DFT results

Crystal  Space group  Case  Method  Average Fermi velocity [×10⁵ m/s]
Na2Ca2Ta3O10  I4/mmm  r2SCAN-optimized geometry  PBEsol  6.27